Formula  System  Functional  Remark  Domain-wall step barrier through the defect, easier direction [eV]  E$_b$ (wall step through the defect, harder direction) [eV]  Highest overall energy barrier for domain-wall motion past the defect in the easier direction [eV]  Largest overall uphill energy for the domain wall to get past the defect, harder of the two directions [eV]  DW migration barrier, defect-free, same wall area [eV]
V_O at the 180° domain wall parallel to (010) in the polar orthorhombic Pca2₁ phase of Hf$_{0.5}$Zr$_{0.5}$O$_2$  with the tetragonal pattern reversed and the polar layers in register, which is locally Pbca, cations ordered in planes that alternate along c, at +1% biaxial strain across the polar axis, charge 0, defect at (0.25, 0.75, 0.25) of the non-polar parent's cell, 3-fold O site, one defect per 53 Å² of wall, wall moving with oxygen crossing the cation plane  PBEsol on r²SCAN+rVV10 geometries  not checked against measurements  0.705  0.760  0.789  0.804  0.762